RPBE ΔSCF on r²SCAN+rVV10 geometries predicts that a surface Ti atom (bonded to 8 Si, and to N of the adsorbate; 0.1 Å above the adsorbate-free surface's top heavy atom; one of 2 alike) beside intact adsorbed Sn(NMe2)4 on TiSi₂(001) (Strukturbericht C54, clean surface) (at a coverage of 0.64/nm²) (remark: its lab check passed, but had no case like this; the thin slab distorts; the surface is metastable, as it has a lower form; partly dissociated, with a bond stretched by over 18%; at best metastable, as a reacted form is lower) has a Ti 2p3/2 CLS relative to the substrate component of 0.84 eV.
PBEsol ΔSCF on r²SCAN+rVV10 geometries predicts that a surface Ti atom (bonded to 5 O and H; 0.8 Å below the adsorbate-free surface's top heavy atom) beside intact adsorbed SiHMe3 on clean anatase TiO₂(101) (at a coverage of 0.86/nm²) (remark: its lab check passed, but had no case like this; less sure for a transition metal in a compound) has a Ti 2p3/2 CLS relative to the substrate component of -0.12 eV.
PBEsol ΔSCF on r²SCAN+rVV10 geometries predicts that a surface Ti atom (bonded to 5 N, and to Si of the adsorbate; 0.1 Å below the adsorbate-free surface's top heavy atom; one of 2 alike) beside the adsorbed product of the step Si2Cl6 → SiCl3* + SiCl3* (SiCl3 = trichlorosilyl) on bare TiN(100) surface (at a coverage of 0.86/nm²) (remark: its lab check passed, but had no case like this; the product may have lower forms) has a Ti 2p3/2 CLS relative to the substrate component of -0.03 eV.
RPBE ΔSCF on r²SCAN+rVV10 geometries predicts that a Ti atom (in C6H18N3Ti; bonded to 3 N, and to 2 Ni of the surface) of the adsorbed product of the step Ti(NMe2)4 → Ti(NMe2)3* + NMe2* on pristine Ni(111) (at a coverage of 1.20/nm²) (remark: not checked against measurements; the product may have lower forms; less sure for a transition metal in a compound) has a core-level Ti 2p3/2 binding-energy shift (relative to Ti bonded to 4 N in gaseous Ti(NMe2)4, after adding the adsorbate-free surface's work function) of -0.65 eV.